{"formula": "a 6-atom Zn cluster on monolayer WS2", "case": "lowest form found, unreacted with the surface", "xc": "GGA-PBEsol", "remark": "the same calculation in r2SCAN+rVV10 missed its lab check; a larger cell may hold a lower, longer shape", "cluster binding energy per atom vs. separated adatoms on the surface (positive = bound) [eV]": 0.43, "E_detach (one atom to an isolated adatom) [eV]": 0.78, "formation energy per atom with respect to bulk metal [eV]": 1.03, "per-atom atomization energy of the supported cluster, to free atoms and the bare surface [eV]": 0.55, "energy cost of dividing into two surface-bound clusters with 4 and 2 atoms [eV]": 0.95, "energy cost of dividing into two surface-bound clusters with 3 and 3 atoms [eV]": 0.87}
{"formula": "CuAu-I ordered In0.5Ga0.5As", "case": "H–vacancy defect pair (H_{i}–V_{Ga}), In/Ga ordered on alternating (001) planes (real alloy mostly random), charge state -2, Cs symmetry", "xc": "r2SCAN meta-GGA", "H–As bond length at the defect (64-site supercell, single k-point) [Å]": 1.508, "net spin magnetic moment [μ_B]": 0}